Computed values

transition-state theory on r²SCAN+rVV10 run on amorphous Si₃N₄ with 4.3 NH₂ and 4.3 NH per 100 Å² of surface, bis(ethylcyclopentadienyl)ruthenium adsorbed on a full inhibitor layer of dichlorodimethylsilane (bound by SiMe2Cl2 + H* → SiC2H6Cl* + HCl; 2.6 per nm²), surface cell area 1.16 nm² (remark: not checked against measurements; one patch of a glass that a learned potential made; the slab has a lower form; with estimated vibrations) finished: Arrhenius E_des for intact molecular desorption at 250 °C = 0.70 eV, log₁₀ of the Arrhenius prefactor for desorption of the intact molecule, in s⁻¹, at 250 °C = 18.2, log10[k_des,mol (s⁻¹)] at 150 °C = 9.8, log10[k_des,mol (s⁻¹)] at 250 °C = 11.5, log10[k_des,mol (s⁻¹)] at 350 °C = 12.5
r²SCAN run on α-quartz SiO₂, carbon at an interstitial site (Cᵢ), charge +2, atom: C with 2 O at 1.26 to 1.28 Å and 1 Si at 1.88 Å, part of the defect (remark: metastable, as the same atoms form a lower defect) finished: net Bader charge on C in the ground state = 1.11 e
LAK with a full core hole on r²SCAN geometries run on a-InGaZnO₄ (low density, 5.24 g/cc), O atom (neighbours Ga at 1.81 Å (which has 4 O), Zn at 1.89 Å (3 O), In at 2.08 Å (5 O)), quenched structure 4, no defects, broadening of 1 eV, energy axis shifted so the ZnO peak matches experiment (remark: not checked against measurements; a learned potential made the glass) finished: oxygen K-edge photoabsorption cross section at peak 1 of 3 = 1.16 Mb, σ_peak (O K-edge, 2nd of 3 peaks) = 1.05 Mb, maximum cross-section of the 3rd of 3 peaks in the O K-edge absorption spectrum = 0.90 Mb
harmonic transition-state theory on optB88-vdW//rev-vdW-DF2 run on splitting of surface-bound MoI₂ into surface-bound MoI and one iodine adatom on the (001) face of beta-Mo₂N terminated by molybdenum and nitrogen (remark: the same calculation in rev-vdW-DF2 missed its lab check on barriers) finished: log10 k_b (s⁻¹ per site, unit coverages) at 300 °C = 10.5
ωB97M-V//ωB97X-D3(BJ) run on gas-phase dissociation C5F10O⁻ → (CF3)2CFCO⁻ (as loosely held pieces) + CF3, parent molecule: perfluoro(3-methyl-2-butanone) (remark: not checked against measurements) finished: energy of dissociation at 0 K = 2.40 eV
DD-PBE0 run on a-InGaZnO (In:Ga:Zn = 3:1:1) with one O atom replaced by F, O site, original bond lengths 1.83 Å (Ga), 2.07 Å (In), 2.20 Å (In), Fermi energy at the CBM, relative to ½F₂ and ½O₂ (remark: a learned potential made the glass; not checked against measurements; one site in one model) finished: E_f (q = +1) = -0.79 eV
r²SCAN-D4//ωB97X-D3(BJ) run on gaseous IrF5, name: iridium pentafluoride (remark: not checked against measurements; includes a large, rough spin-orbit shift) finished: VIE = 11.63 eV, IE_ad = 11.48 eV
r²SCAN+rVV10 run on P21/c ZrO₂ with 6.25% of the cations replaced by Sc and 6.25% by V, cell and ions relaxed to zero stress, single Zr₂₈Sc₂V₂O₆₄ SQS cell finished: cell angle beta = 98.8 °, V per cation = 34.82 Å^3
r²SCAN+rVV10 run on P21/c Hf₀.₅Zr₀.₅O₂ with 6.25% of the cations replaced by Ca, charge-balanced by O vacancies at 3.12% site concentration, cell and ions relaxed to zero stress, single Hf₁₅Zr₁₅Ca₂O₆₂ SQS cell finished: average QTAIM atomic charge of Ca = 1.58 e, average QTAIM atomic charge of Hf = 2.72 e, average QTAIM atomic charge of Zr = 2.67 e, average QTAIM atomic charge of O = -1.35 e
r²SCAN ΔSCF on r²SCAN+rVV10 geometries run on bare TiN(100), surface Ti atom (bonded to 5 N, and to Cl of the adsorbate; 0.1 Å below the adsorbate-free surface's top heavy atom; one of 4 alike) beside intact adsorbed SiCl4, coverage 0.86 per nm² (remark: its lab check passed, but had no case like this; at best metastable, as a reacted form is lower) finished: binding energy offset of the titanium 2p3/2 photoemission peak from the substrate's own peak = 0.03 eV, Ti 2p3/2 XPS shift due to initial-state effects, measured from the substrate's own peak = 0.11 eV, ΔBE_final(Ti 2p3/2) vs. substrate peak = -0.08 eV
detailed balance with unit sticking on optB88-vdW//rev-vdW-DF2 run on CH₃CHCH₂ adsorbed at the (011) face of PtSi with Si termination (axis convention b < a < c) (remark: the same calculation in rev-vdW-DF2 missed its lab check on binding energies) finished: lg(k_des/s⁻¹) at T = 200 °C = 0.4, lg(k_des/s⁻¹) at T = 300 °C = 3.5, lg(k_des/s⁻¹) at T = 400 °C = 5.6
r²SCAN-D4/SMD//B3LYP-D4 with no outer waters run on aqueous conversion of [CrCl(H2O)4]⁺ (square pyramidal, quintet) to [CrCl(H2O)5]⁺ (octahedral, quintet), water gained or lost referenced to the liquid (remark: not checked against measurements) finished: standard Gibbs energy change at 25 °C = 5.5 kJ mol⁻¹